Calculated properties

1. LiIr (space group No. 187): DFT-r2SCAN ρ 12.48 g/cm³, energy above the lowest-energy combination of other phases 24 meV per atom, cohesive energy of the solid 4.61 eV/atom, DOS at the Fermi level 0.54 per eV per atom
2. ErTi31C31H (space group C2/m): DFT-r2SCAN ρ 5.10 g/cm³, energy above the lowest-energy combination of other phases 28 meV per atom, DOS at the Fermi level 0.17 per eV per atom
3. BeAl2SiO6 (space group No. 14): r2SCAN+rVV10 E_form -3.18 eV/atom
4. SrPb2V2O8 (space group No. 166): DFT-r2SCAN atomic volume 14.4 A^3/atom
5. Nb2Co3Al (0001) (space group No. 194): DFT-r2SCAN surface energy 2.42 J/m²
6. Mg3B14C6N8 (space group P-3): DFT-HSE06 calculated bandgap 2.23 eV
7. B20 iron germanide (210): DFT-r2SCAN surface energy 1.22 J/m²
8. Sr3Ca2As3 (space group No. 193): r2SCANh atomic volume 29.4 A^3/atom
9. Gd2IrO6 (space group No. 13): DFT-r2SCAN ρ 8.58 g/cm³, energy above the lowest-energy combination of other phases 41 meV per atom, cohesive energy of the solid 5.99 eV/atom
10. V17Si40 (space group C222): DFT-r2SCAN ρ 4.54 g/cm³, energy above the lowest-energy combination of other phases 86 meV per atom, cohesive energy of the solid 5.00 eV/atom, DOS at the Fermi level 0.52 per eV per atom
11. ordered Mg0.75Cd0.25In1.25Ga0.75S4 (space group No. 1): DFT-r2SCAN calculated E_g^dir 1.15 eV
12. CeSc2In9(BO3)12 (space group No. 143): DFT-r2SCAN atomic volume 10.7 A^3/atom
13. Ba2Gd5Sb3Te4 (01-18) (space group No. 166): DFT-r2SCAN work function 3.09 eV
14. MgAl2V3O8 (space group No. 166): DFT-r2SCAN magnetization M 0.00 μB per atom
15. CoCrO3 (space group R3c), (10-14) surface: DFT-r2SCAN surface energy 1.86 J/m²
16. Re6GaAs13 (space group No. 160), H interstitial: r2SCAN, against HSE06's band edges H⁺ interstitial formation energy at the valence band edge 0.82 eV
17. SrCa2O3 (space group No. 71): DFT-HSE06 calculated bandgap 5.06 eV
18. Ba3Si6O12N2 (space group P-3): r2SCAN0 calculated E_g^dir 7.71 eV, ρ 4.23 g/cm³, energy above the lowest-energy combination of other phases -14 meV per atom
19. Mg2CdAs2 (space group Ibca): DFT-r2SCAN atomic volume 24.2 A^3/atom
20. ordered Na0.2Li0.8Mg0.8Zn1.2AlTe4 (space group No. 82): DFT-r2SCAN optical dielectric constant calculated with r2SCAN 6.03
21. In2VO4(AsO4) (space group No. 51), neutral O vacancy: DFT-r2SCAN vacancy-induced change in total magnetic moment 0.00 μ_B
22. Pt2FeAl (space group Pmmn): DFT-r2SCAN atomic volume 14.2 A^3/atom
23. CaPtGe2Te6 (space group No. 166): DFT-r2SCAN E_form -0.44 eV/atom
24. Zn3IO5F3 (space group Cmmm): DD-r2SCANH with spin-orbit coupling DD-r²SCANH direct–fundamental gap difference E_g,dir − E_g 0.03 eV
25. Li2Ca6Mg3ZrS12 (space group No. 12): r2SCAN+rVV10 static permittivity ε_s in the screened Coulomb potential of a point charge 14.6
26. Ba8Bi3AsSe2 (space group No. 1): DFT-r2SCAN atomic volume 39.6 A^3/atom
27. TaReO6 (space group P21): DFT-r2SCAN bulk modulus K 43 GPa
28. silver copper sulfide (AgCuS) (space group No. 63): the study of doping limits (r2SCAN, against HSE06's band edges) CBM energy minus n-type Fermi-level pinning energy 0.57 eV
29. CsAlWSi2N5 (0001) (space group No. 156): r2SCAN+rVV10 surface energy 0.10 J/m²
30. lanthana (La2O3) (space group No. 137): DFT-r2SCAN shear modulus 31 GPa, Young's modulus E 86 GPa
31. PdV2O6 (space group C2/c): r2SCAN+U+rVV10 E_form -1.87 eV/atom
32. lead bromide iodide (PbIBr) (space group No. 29): HSE06+D3 calculated bandgap 3.04 eV